DFT results

Calculations on monoclinic ordered Al0.5Ga0.5Te (Cm, #8) with SevenNet-l3i5+D3(BJ) (machine-learned potential) yield a volume of 31 Å³/atom.
Calculations on orthorhombic RbKAuBr4 (Pmmm, #47) with r²SCAN yield a volume of 36 Å³/atom.
With HSE, we obtain for cubic Nb3W5 (Im-3m, #229) (-3.6% (001) biaxial strain) a volume of 16 Å³/atom.
Calculations on monoclinic Cu2Hf3Si4 (C2/m, #12) with r²SCAN yield a volume of 15 Å³/atom.
With PET-MAD-S 1.6 (machine-learned potential), we obtain for CsKMgPb (Ama2) a volume of 46 Å³/atom.
Calculations on tetragonal Cu2Te (P4/nmm, #129) with r²SCAN+rVV10+SOC yield a volume of 17 Å³/atom.
With revTPSS, we obtain for tetragonal Sr4PBiSe (I4mm, #107) a volume of 37 Å³/atom.
Calculations on monoclinic Fe2Co3Pd2 (C2/m, #12) with MACE-MPA-0 (machine-learned potential) yield a volume of 13 Å³/atom.